Simulation summary

hybrid DFT (HSE06) predicts that Sb on Zr's site in monoclinic ZrO2 in P21/c (charge 0, spin 1/2, about C1 symmetry, nucleus: O with 1 Sb at 2.01 Å and 2 Zr at 2.07 to 2.17 Å, 2.01 Å from the atom with the most spin) (remark: this charge is never the stable one) has an oxygen-17 hyperfine interaction tensor eigenvalue closest to zero of -33.6 MHz, a ¹⁷O A-tensor eigenvalue of intermediate magnitude of -33.7 MHz, a ¹⁷O HFC principal value A_ii (greatest in magnitude) of -71.2 MHz and a core correction A_1c to the ¹⁷O Fermi-contact hyperfine coupling of 9.80 MHz. hybrid DFT (HSE06) gives a vacancy of Al in θ-Al2O3 in C2/m (charge 0, spin 3/2, on the Al site with 4 O at a mean 1.77 Å, about C2 symmetry, nucleus: O with 3 Al at 1.75 to 1.85 Å, 2.7 Å from the atom with the most spin, mean of 2 alike) (remark: the ground state is unsure) an oxygen-17 hyperfine interaction tensor eigenvalue closest to zero of -0.23 MHz, a ¹⁷O A-tensor eigenvalue of intermediate magnitude of -0.67 MHz, a ¹⁷O HFC principal value A_ii (greatest in magnitude) of -3.99 MHz and a core correction A_1c to the ¹⁷O Fermi-contact hyperfine coupling of 0.98 MHz. hybrid DFT (HSE06) predicts that a Cr dopant on a Si site (CrSi) in α-quartz silica in P3_221, #154 (charge -1, spin 3/2, about C2 symmetry, nucleus: O with 1 Si at 1.57 Å and 1 Cr at 1.85 Å, 1.85 Å from the atom with the most spin, mean of 2 alike) has an oxygen-17 hyperfine interaction tensor eigenvalue closest to zero of -4.66 MHz, a ¹⁷O A-tensor eigenvalue of intermediate magnitude of -8.10 MHz, a ¹⁷O HFC principal value A_ii (greatest in magnitude) of -12.7 MHz and a core correction A_1c to the ¹⁷O Fermi-contact hyperfine coupling of 1.29 MHz. hybrid DFT (HSE06) predicts that a native O interstitial neighboring a native O interstitial (O_i–O_i) in m-hafnia (charge -1, spin 1/2, about C1 symmetry, nucleus: O with 3 Hf at 2.04 to 2.11 Å, 2.52 Å from the atom with the most spin) (remark: this charge is never the stable one) has an oxygen-17 hyperfine interaction tensor eigenvalue closest to zero of -3.62 MHz, a ¹⁷O A-tensor eigenvalue of intermediate magnitude of -3.70 MHz, a ¹⁷O HFC principal value A_ii (greatest in magnitude) of -19.2 MHz and a core correction A_1c to the ¹⁷O Fermi-contact hyperfine coupling of 4.05 MHz. hybrid DFT (HSE06) predicts that the O vacancy neighboring the La vacancy (VO–VLa) in hexagonal lanthana in P-3m1, #164 (charge -2, spin 1/2, on the O site with 4 La at a mean 2.39 Å, about Cs symmetry, nucleus: O with 4 La at 2.34 to 2.42 Å, 2.34 Å from the atom with the most spin, mean of 2 alike) has an oxygen-17 hyperfine interaction tensor eigenvalue closest to zero of -1.59 MHz, a ¹⁷O A-tensor eigenvalue of intermediate magnitude of -1.85 MHz, a ¹⁷O HFC principal value A_ii (greatest in magnitude) of -6.40 MHz and a core correction A_1c to the ¹⁷O Fermi-contact hyperfine coupling of 0.47 MHz. hybrid DFT (HSE06) gives the Ti vacancy (VTi) in rutile titanium dioxide in P4_2/mnm, #136 (charge -3, spin 1/2, about C1 symmetry, nucleus: O with 2 Ti at 1.98 to 1.99 Å, with the most spin) (remark: this charge is never the stable one) an oxygen-17 hyperfine interaction tensor eigenvalue closest to zero of 81.4 MHz, a ¹⁷O A-tensor eigenvalue of intermediate magnitude of 83.3 MHz, a ¹⁷O HFC principal value A_ii (greatest in magnitude) of -298 MHz and a core correction A_1c to the ¹⁷O Fermi-contact hyperfine coupling of 110 MHz. hybrid DFT (HSE06) gives the In vacancy (VIn) in c-indium(III) oxide (charge 0, spin 1/2, on the In site with 6 O at a mean 2.19 Å, about C2 symmetry, nucleus: O with 1 O at 1.31 Å and 1 In at 2.47 Å, with the most spin, mean of 2 alike) an oxygen-17 hyperfine interaction tensor eigenvalue closest to zero of 32.5 MHz, a ¹⁷O A-tensor eigenvalue of intermediate magnitude of 37.8 MHz, a ¹⁷O HFC principal value A_ii (greatest in magnitude) of -217 MHz and a core correction A_1c to the ¹⁷O Fermi-contact hyperfine coupling of 70.1 MHz. hybrid DFT (HSE06) gives the O vacancy neighboring an Al dopant on a Zr site (VO–AlZr) in HZO in Pc, #7 (polar orthorhombic phase, Hf and Zr in alternate (001) planes, charge +2, spin 1/2, on the O site with 2 Hf and 2 Zr at a mean 2.19 Å, about C1 symmetry, nucleus: O with 1 Al at 1.98 Å, 1 Zr at 2.04 Å and 1 Hf at 2.14 Å, 2.41 Å from the atom with the most spin) an oxygen-17 hyperfine interaction tensor eigenvalue closest to zero of -7.21 MHz, a ¹⁷O A-tensor eigenvalue of intermediate magnitude of -7.72 MHz, a ¹⁷O HFC principal value A_ii (greatest in magnitude) of -81.0 MHz and a core correction A_1c to the ¹⁷O Fermi-contact hyperfine coupling of 20.7 MHz. hybrid DFT (HSE06) predicts that a native O interstitial (O_i) in wurtzite zinc oxide in P6_3mc, #186 (charge +1, spin 1/2, about C1 symmetry, nucleus: O with 4 Zn at 1.93 to 1.99 Å, 2.7 Å from the atom with the most spin) has an oxygen-17 hyperfine interaction tensor eigenvalue closest to zero of -0.58 MHz, a ¹⁷O A-tensor eigenvalue of intermediate magnitude of -0.71 MHz, a ¹⁷O HFC principal value A_ii (greatest in magnitude) of -8.99 MHz and a core correction A_1c to the ¹⁷O Fermi-contact hyperfine coupling of 2.12 MHz. hybrid DFT (HSE06) predicts that a Fe dopant on a Si site (FeSi) in sinoite (disilicon dinitride oxide) (charge -2, spin 2, about C1 symmetry, nucleus: O with 1 Si at 1.56 Å and 1 Fe at 1.88 Å, 1.88 Å from the atom with the most spin) has an oxygen-17 hyperfine interaction tensor eigenvalue closest to zero of -8.14 MHz, a ¹⁷O A-tensor eigenvalue of intermediate magnitude of -8.81 MHz, a ¹⁷O HFC principal value A_ii (greatest in magnitude) of -11.8 MHz and a core correction A_1c to the ¹⁷O Fermi-contact hyperfine coupling of 2.22 MHz. hybrid DFT (HSE06) predicts that a Cr dopant on a Ga site (CrGa) in IGZO in P2/m, #10 (Ga and Zn ordered in rows, charge +1, spin 1, about Cs symmetry, nucleus: O with 1 Cr at 1.81 Å, 1 Ga at 1.95 Å and 1 Zn at 2.06 Å, 1.81 Å from the atom with the most spin, mean of 2 alike) has an oxygen-17 hyperfine interaction tensor eigenvalue closest to zero of 5.09 MHz, a ¹⁷O A-tensor eigenvalue of intermediate magnitude of -8.73 MHz, a ¹⁷O HFC principal value A_ii (greatest in magnitude) of 9.68 MHz and a core correction A_1c to the ¹⁷O Fermi-contact hyperfine coupling of -0.19 MHz. hybrid DFT (HSE06) gives the O vacancy neighboring the O vacancy (VO–VO) in C-type yttria (charge +1, spin 1/2, about C2 symmetry, nucleus: O with 4 Y at 2.23 to 2.34 Å, 4.68 Å from the atom with the most spin, mean of 2 alike) an oxygen-17 hyperfine interaction tensor eigenvalue closest to zero of 3.77 MHz, a ¹⁷O A-tensor eigenvalue of intermediate magnitude of 3.82 MHz, a ¹⁷O HFC principal value A_ii (greatest in magnitude) of 5.97 MHz and a core correction A_1c to the ¹⁷O Fermi-contact hyperfine coupling of -0.64 MHz. hybrid DFT (HSE06) gives a N dopant on an O site (NO) in zircon-type ZrSiO4 (charge 0, spin 1/2, about Cs symmetry, nucleus: O with 1 Si at 1.63 Å and 2 Zr at 2.13 to 2.27 Å, 3.07 Å from the atom with the most spin, mean of 2 alike) an oxygen-17 hyperfine interaction tensor eigenvalue closest to zero of -0.09 MHz, a ¹⁷O A-tensor eigenvalue of intermediate magnitude of -0.26 MHz, a ¹⁷O HFC principal value A_ii (greatest in magnitude) of -4.74 MHz and a core correction A_1c to the ¹⁷O Fermi-contact hyperfine coupling of 1.08 MHz. hybrid DFT (HSE06) gives the Si vacancy (VSi) in hafnium silicate in I4_1/amd, #141 (charge +1, spin 3/2, about Cs symmetry, nucleus: O with 1 Si at 1.63 Å and 2 Hf at 2.15 to 2.31 Å, 2.19 Å from the atom with the most spin) (remark: this charge is never the stable one; a lower, rearranged state exists; the state is in doubt; the ground state is unsure) an oxygen-17 hyperfine interaction tensor eigenvalue closest to zero of -22.3 MHz, a ¹⁷O A-tensor eigenvalue of intermediate magnitude of -22.4 MHz, a ¹⁷O HFC principal value A_ii (greatest in magnitude) of -39.0 MHz and a core correction A_1c to the ¹⁷O Fermi-contact hyperfine coupling of 4.17 MHz.